Calculated properties

Ag2Pd (Pnma, #62), (001) surface plane, film 13.6 angstroms in thickness
functional: GGA-PBEsol
surface formation energy: 1.27 J m-2